Computed values

Formula & Case & Functional & Remark & Quadrupole coupling C_Q of ¹⁷O [MHz] & Field-gradient asymmetry η \\
\hline
amorphous InGaZnO4 of low density (4.75 g/cm³) & O atom (bonded to 1 In and 2 Ga; 3.68 Å from the defect) at an O vacancy holding one H (charge -1; as H on metal; the missing O was bonded to 3 In; nearest metals In at 1.6 Å, In at 1.9 Å, In at 2.1 Å, Zn at 3.0 Å and Zn at 3.3 Å) & r2SCAN & such values missed their lab check; a learned potential made the glass; it may ionize in a larger cell; metals trap two of the electrons, and in HSE06 such forms are almost never as stable as charge +1 & 5.31 & 0.33 \\